DFT results

## GaPtBa (space group P4/nmm), (100) slab, 11.6 Å thick layer
r²SCAN results
electronic density of states near the Fermi level (within about 0.2 eV): 0.665 states/eV per atom

## Pd₃MgP (space group P2₁/m), (010) slab, 5.9 Å thick layer
r²SCAN+rVV10 results
electronic density of states near the Fermi level (within about 0.2 eV): 0.414 states/eV per atom

## CrNb₂TaN₂ (space group P4/nmm), (100) slab, 9.2 Å thick layer
HSE06 results
electronic density of states near the Fermi level (within about 0.2 eV): 0.438 states/eV per atom

## CoSn8 (space group P-62m), (10-10) surface, 13.9 Å film
HSE06 results
electronic density of states near the Fermi level (within about 0.2 eV): 0.463 states/eV per atom

## SnIn₂Rh₂, (101̄0)-oriented slab, roughly 8 angstroms thick, using the ordered phase's crystallographic axes
PBEsol results
electronic density of states near the Fermi level (within about 0.2 eV): 0.544 states/eV per atom

## TaCo3 (space group I4/mmm), (100) surface, 3.6 Å film
r²SCAN results
electronic density of states near the Fermi level (within about 0.2 eV): 0.845 states/eV per atom
spin polarisation in the vicinity of the Fermi level: 11.77 %
largest local spin magnetic moment μ_spin: 1.841 μ_B

## VMo2CrN4 (space group P-6m2), (11-20) surface, 4.1 Å film
LDA results
remark: doubtful
electronic density of states near the Fermi level (within about 0.2 eV): 0.629 states/eV per atom

## NbGeAs (space group P4/nmm), (100) surface, 8.9 Å film
r²SCAN+D3(BJ) results
electronic density of states near the Fermi level (within about 0.2 eV): 0.458 states/eV per atom